At the r2SCAN level, tetragonal CaIn2Ni4 (I4/mcm, No. 140) shows a mean Bader basin volume (Ca) of 14.2 Å³, a mean Bader basin volume (Ni) of 15.0 Å³ and a mean Bader basin volume (In) of 20.3 Å³.